## amorphous phase of InGaZnO4 (270 K/ps quench), In atom (bonded to 5 O; to 6 O without the defect; 2.98 Å from the defect) at interstitial H (charge +1; as a hydroxyl; nearest metals Zn at 2.3 Å, In at 2.6 Å, Ga at 2.6 Å, Zn at 2.7 Å and In at 3.0 Å)
r²SCAN results
remark: not checked against measurements; a learned potential made the glass; without the cell's charged background, about 0.2 eV higher per unit of positive charge; with the core hole its sign may differ
initial-state In 1s binding-energy shift (relative to its element's mean in the defect-free film): 0.44 eV
initial-state In 1s binding-energy shift (relative to the same atom without the defect): 0.22 eV